DFT results

Si (001) (2×1 phase, H-capped elsewhere), band of the symmetric Ge-H stretch of GeH3 bonded to Si (2 modes per cell) at the reacting site after the step Ge2H6(g) → GeH3* + GeH3* (at the two atoms of one dimer (bare Si and bare Si)), A_cell = 2.4 nm²
functional: r2SCAN+rVV10
remark: the product may have lower forms
average interatomic distance in the bonds that stretch: 1.530 Å
bond-projected interatomic force constant in Cartesian coordinates: 15.6 eV/Å²

otherwise H-terminated Si0.25Ge0.75(001)-(2×1), band of the antisymmetric Si-H stretch of SiH3 bonded to Si (4 modes per cell) at the reacting site after the step Si2H6(g) → SiH3* + SiH3* (at the two atoms of one dimer (bare Si and bare Si)), A_cell = 2.5 nm²
functional: r2SCAN+rVV10
remark: the product may have lower forms
average interatomic distance in the bonds that stretch: 1.486 Å
bond-projected interatomic force constant in Cartesian coordinates: 16.5 eV/Å²

hydroxylated α-Al2O3(0001) (15.3 bridging OH/nm²), band of the C-H stretch of CH3 bonded to O (one mode per cell) at the reacting site after the step O-H* + Hf(MeCp)2Me(OMe) → O-Hf(MeCp)2(OMe)* + CH4, A_cell = 1.4 nm²
functional: rev-vdW-DF2
remark: the product may have lower forms
average interatomic distance in the bonds that stretch: 1.107 Å

a-SiO2 (4.1 OH/nm²), band of the antisymmetric C-H stretch of CH3 bonded to N (the lower in wavenumber of 2 such; 4 modes per cell) at the reacting site before the step O-H* + O-Hf(C5H5)(NMe2)2* → (O)2Hf(C5H5)(NMe2)* + HNMe2 (earlier: HfCp(NMe2)3 binds at O-H and loses NMe2 as HNMe2), A_cell = 1.5 nm²
functional: DFT-PBEsol
remark: one small patch, and a learned potential made the glass
average interatomic distance in the bonds that stretch: 1.110 Å

β-Si3N4(0001) functionalized with NH2 at 6.0/nm² and NH at 6.0/nm², band of the antisymmetric Mo-F stretch of F bonded to Mo (mixed with the motion of the slab's own bonds; wag of NH2 bonded to Si; one mode per cell) at the reacting site after the step N-H* + MoF6 → N-MoF5* + HF, A_cell = 1.5 nm²
functional: rev-vdW-DF2
remark: the product may have lower forms
average interatomic distance in the bonds that stretch: 1.911 Å

(2×1)-reconstructed Ge(100) surface with each dimer atom capped by a single H, band of the Ge-H stretch of GeH bonded to three Ge (2 modes per cell) at the reacting site after the step Ge-H* + MoO2Cl2 → Ge-MoO2Cl* + HCl, A_cell = 1.3 nm²
functional: r2SCAN+rVV10
remark: the product may have lower forms
average interatomic distance in the bonds that stretch: 1.537 Å
bond-projected interatomic force constant in Cartesian coordinates: 15.4 eV/Å²

bare Cu(111), band of the S-C stretch of CH2 bonded to C and S (mixed with the skeletal bend at CH2 bonded to C and S; one mode per cell) at the reacting site after the step EtSH → SEt* + H* (EtSH dissociates at a bond to H), 0.9 nm² cell
functional: DFT-PBEsol
remark: the product may have lower forms
average interatomic distance in the bonds that stretch: 1.851 Å

hydroxyl-terminated monoclinic HfO2(-111) with 2.3 terminal and 2.3 bridged OH per nm², band of the Hf-O stretch of OH bonded to Hf (mixed with the torsion of OH bonded to Hf; 2 modes per cell) at the reacting site before the step O-H* + HfI4 → O-HfI3* + HI, A_cell = 1.3 nm²
functional: r2SCAN+rVV10
average interatomic distance in the bonds that stretch: 2.037 Å
bond-projected interatomic force constant in Cartesian coordinates: 12.6 eV/Å²

AlN(10-10) passivated with one NH2 group on every outermost Al and one H atom on every outermost N, band of the N-H stretch of hydrogen-bonded NH bonded to three Al (one mode per cell) at the reacting site after the step N-H* + SiMe3(NMe2) → N-SiMe3* + HNMe2, A_cell = 0.9 nm²
functional: DFT-PBEsol
remark: the product may have lower forms
average interatomic distance in the bonds that stretch: 1.049 Å

amorphous Si2N2O with 1.7 NH2, 3.4 OH and 3.4 NH per nm², band of the N-H stretch of hydrogen-bonded NH bonded to two Si (the lower in wavenumber of 2 such; one mode per cell), 1.2 nm² cell
functional: DFT-PBEsol
remark: one small patch, and a learned potential made the glass
average interatomic distance in the bonds that stretch: 1.034 Å

clean AlAs(110), band of the As-H stretch of AsH bonded to Al and C (one mode per cell) at the reacting site after the step AsH2C(CH3)3(g) → AsHC(CH3)3* + H* (at two bonded surface atoms (bare Al and bare As)), A_cell = 1.4 nm²
functional: DFT-PBEsol
remark: the product may have lower forms
average interatomic distance in the bonds that stretch: 1.536 Å